Calculated properties

| Compound | Space group | System | Functional | ΔV/V0 [%] |
|---|---|---|---|---|
| CaBi₂TiO₆ | R3, no. 146 | under 16 GPa | HSE06 | -13.34 |
| NbRu₅CoAl₅ | I4̄m2, no. 119 | under 9 GPa | r2SCAN | -3.668 |